Relaxed structures from a DFT study of a free-standing (001) film of 6 cation layers cut from polar orthorhombic (Pca21) Hf0.5Zr0.5O2; polar axis c, Hf and Zr in alternate planes, 1×2 cell, with 1 × (O²⁻ added on the positive face and O²⁻ taken off on the negative face) per 53 Å² cell

They can include metastable forms, forms that only their symmetry keeps from distorting, and reference structures, such as a clean host or a free molecule. Many lattices were held, and may come from another functional. Learned potentials proposed many of the starting structures, and made any amorphous part.

A film (12 Hf, 48 O and 12 Zr atoms), relaxed in r2SCAN+rVV10:
72
Lattice="5.0381 0 0 -0.0032 10.4978 0 0 0 29.2" pbc="T T F"
O 2.487 0.811 6.997
O 2.151 3.901 6.987
O 0.289 8.946 7.506
O 4.736 6.011 7.654
Zr 3.19 2.4 7.886
O 0.008 1.709 8.155
Hf 1.179 0.07 8.262
Hf 1.331 5.063 8.318
Zr 4.052 7.751 8.345
O 2.374 6.564 9.209
O 2.736 9.23 9.27
O 2.354 1.351 9.544
O 2.747 3.897 9.475
O 0.358 4.467 10.015
O 4.751 7.217 10.149
O 0.387 9.893 10.176
Hf 3.695 5.354 10.691
Zr 1.502 8.128 10.693
Hf 3.705 0.241 10.803
Zr 1.383 2.778 10.874
O 4.542 2.069 10.97
O 2.414 6.612 11.862
O 2.842 9.222 11.922
O 2.785 4.025 11.997
O 2.258 1.264 12.061
O 4.775 5.845 12.502
O 0.558 8.487 12.612
O 4.634 0.446 12.873
O 0.618 3.277 12.866
Zr 3.863 2.375 13.198
Zr 3.835 7.661 13.195
Hf 1.454 5.098 13.307
Hf 1.446 10.276 13.335
O 2.452 1.209 14.534
O 2.945 3.867 14.55
O 2.494 6.466 14.469
O 2.857 9.068 14.487
O 4.827 7.15 15.021
O 4.82 1.911 15.1
O 0.57 4.626 15.162
O 0.57 9.802 15.272
Zr 1.505 2.785 15.717
Hf 3.849 0.192 15.755
Hf 3.829 5.395 15.809
Zr 1.494 7.961 15.771
O 2.493 1.381 17.047
O 2.501 6.63 16.98
O 2.919 9.229 17.001
O 2.852 4.022 17.218
O 0.455 3.222 17.453
O 4.877 6.033 17.533
O 4.776 0.703 17.672
O 0.516 8.581 17.798
Hf 1.528 10.348 18.109
Hf 1.349 4.957 18.343
Zr 3.773 7.693 18.316
Zr 3.892 2.482 18.439
O 2.403 6.446 19.422
O 4.802 4.194 19.524
O 1.792 1.215 19.593
O 2.711 9.17 19.601
O 2.277 3.952 20.06
O 4.754 7.061 20.291
O 4.309 1.649 20.398
Hf 3.627 5.361 20.912
Zr 1.537 7.78 20.9
Hf 2.716 0.438 21.13
Zr 0.736 2.959 21.111
O 1.555 9.486 21.889
O 2.407 6.481 22.034
O 4.739 4.264 22.13
O 1.93 1.826 22.213
